Computed values

When BiAgSe in No. 62 is calculated with DFT-PBEsol, the shear modulus (Hill average) is 4.55 GPa, the Young's modulus (Hill average) is 13.06 GPa, the Poisson's ratio (Hill average) is 0.436, the longitudinal speed of sound in a polycrystal is 2.327 km/s, the transverse speed of sound in a polycrystal is 0.784 km/s and the elastic Debye temperature is 85.81 K.
We ran DFT-PBEsol on AlGaInBAs$_{2}$N$_{2}$ in No. 1 and found that its shear modulus (Hill average) is 39.63 GPa, its Young's modulus (Hill average) is 101.5 GPa, its highest zone-centre vibration of the computed cell is 1162 cm⁻¹, its Poisson's ratio (Hill average) is 0.281, its longitudinal speed of sound in a polycrystal is 4.887 km/s and its transverse speed of sound in a polycrystal is 2.699 km/s.
We ran PET-OMAD-S (machine-learned potential) on Al$_{2}$InZr in No. 123 and found that its shear modulus (Hill average) is 41.95 GPa, its Young's modulus (Hill average) is 109.8 GPa, its elastic constant C11 is 134.1 GPa, its elastic constant C12 is 100.2 GPa, its elastic constant C13 is 63.78 GPa and its elastic constant C33 is 141.8 GPa.
We ran MACE-MPA-0 (machine-learned potential) on TiCu$_{2}$Ag$_{2}$Te$_{4}$ in No. 121 and found that its shear modulus (Hill average) is 16.36 GPa, its Young's modulus (Hill average) is 42.95 GPa, its elastic constant C11 is 58.46 GPa, its elastic constant C12 is 29.27 GPa, its elastic constant C13 is 29.75 GPa and its elastic constant C33 is 49.99 GPa.
When CoBa$_{3}$N$_{2}$O in No. 123 is calculated with DFT-HSE06, the shear modulus (Hill average) is 30.87 GPa, the Young's modulus (Hill average) is 76.60 GPa, the elastic constant C11 is 99.18 GPa, the elastic constant C12 is 37.54 GPa, the elastic constant C13 is 22.65 GPa and the elastic constant C33 is 83.45 GPa.
When Ba$_{4}$SiGe in No. 166 is calculated with DFT-PBEsol, the shear modulus (Hill average) is 10.67 GPa, the Young's modulus (Hill average) is 27.74 GPa, the elastic constant C11 is 36.57 GPa, the elastic constant C12 is 14.72 GPa, the elastic constant C13 is 18.28 GPa and the elastic constant C33 is 32.95 GPa.
We ran MACE-MPA-0 (machine-learned potential) on ZrBa$_{2}$GeO$_{6}$ in No. 123 and found that its shear modulus (Hill average) is 91.20 GPa, its Young's modulus (Hill average) is 226.0 GPa, its elastic constant C11 is 252.1 GPa, its elastic constant C12 is 78.42 GPa, its elastic constant C13 is 89.69 GPa and its elastic constant C33 is 282.9 GPa.
When La2CaTiO6 in R-3 is calculated with DFT-PBEsol, the shear modulus (Hill average) is 50.45 GPa, the Young's modulus (Hill average) is 133.1 GPa, the elastic constant C11 is 237.4 GPa, the elastic constant C12 is 98.23 GPa and the elastic constant C13 is 58.87 GPa.
When Cu$_{3}$SbTe$_{4}$ in No. 121 is calculated with PET-OMAD-S (machine-learned potential), the shear modulus (Hill average) is 17.12 GPa, the Young's modulus (Hill average) is 46.54 GPa, the elastic constant C11 is 71.32 GPa, the elastic constant C12 is 47.58 GPa, the elastic constant C13 is 46.94 GPa and the elastic constant C33 is 68.70 GPa.
When Rh$_{3}$PtSr$_{2}$ in No. 166 is calculated with MACE-MPA-0 (machine-learned potential), the shear modulus (Hill average) is 49.65 GPa, the Young's modulus (Hill average) is 129.1 GPa, the elastic constant C11 is 178.9 GPa, the elastic constant C12 is 78.66 GPa, the elastic constant C13 is 68.68 GPa and the elastic constant C33 is 176.8 GPa.
We ran DFT-PBEsol on monoclinic K3RbLi2Bi2 in Pm and found that its shear modulus (Hill average) is 7.61 GPa, its Young's modulus (Hill average) is 19.26 GPa, its highest zone-centre vibration of the computed cell is 416.4 cm⁻¹, its energy of mixing from Rb2LiBi and K2LiBi in the Cmcm structure is 2.130 meV/atom, its Poisson's ratio (Hill average) is 0.265 and its longitudinal speed of sound in a polycrystal is 2.596 km/s.
We ran PET-MAD-S 1.6 (machine-learned potential) on RhLiNa$_{2}$H$_{6}$ in No. 164 and found that its shear modulus (Hill average) is 10.27 GPa, its Young's modulus (Hill average) is 26.62 GPa, its elastic constant C11 is 51.49 GPa, its elastic constant C12 is 12.48 GPa, its elastic constant C13 is -1.16 GPa and its elastic constant C33 is 72.05 GPa.